Q: What does RPBE//rev-vdW-DF2 give for CH3CHOH adsorbed on the (111) face of iridium with an existing adlayer of 1.9 EtCp/nm² (periodic surface cell of 1.61 square nanometres) (remark: the same calculation in rev-vdW-DF2 missed its lab check on clean surfaces)?
A: The formation energy (against CH4(g), H2O(g) and H2(g)) is 2.34 eV.